With HSE06, we obtain for CaPbTi<sub>2</sub>O<sub>6</sub> (Amm2, orthorhombic) a computed minimum direct energy gap of 3.88 eV, a density of 5.66 g cm⁻³ and a decomposition energy (negative if stable) of 8 meV atom⁻¹. Calculations on Cu2NiSiO5 (C2/m) with HSE06, on the structure from r²SCAN+U, of the electrons alone, at long wavelengths yield a double refraction of 0.083 and an index of refraction of 1.905. Calculations on CaGeTe<sub>2</sub> (Pm, monoclinic) with perturbation theory (r²SCAN) yield an electronic dielectric constant supplied to AMSET of 11.9. In experiments on IrAs2 (arsenopyrite, P21/c), the density is 10.92 g/cm³ (298 K). With r²SCAN+D4, we obtain for IrAs<sub>2</sub> (P-1, triclinic) a density of 10.02 g cm⁻³, a decomposition energy (negative if stable) of 446 meV atom⁻¹ and a N(E<sub>F</sub>) of 0.19 per eV per atom. With r2SCAN, we obtain for Y<sub>10</sub>Ga<sub>3</sub>Bi<sub>3</sub> (P-62m, hexagonal) an enthalpy of formation of -0.75 eV per atom. With r²SCAN+U, we obtain for NdCrO3 (Pnma) an enthalpy of formation of -3.16 eV per atom. Measurements on Pt (Fm-3m) find a cohesive energy of 565.7 kJ/mol (enthalpy of atomisation). Measurements on Pt (fc cubic, Fm-3m) find a density of 21.5 g/cm³ (293 K). Calculations on Pt (Im-3, cubic) with r2SCAN yield a density of 20.53 g cm⁻³, a cohesive energy of 5.55 eV per atom and a N(E<sub>F</sub>) of 1.501 per eV per atom. Calculations on PbCr2SeO8 (Cmmm) with r²SCAN+U yield an enthalpy of formation of -1.41 eV per atom.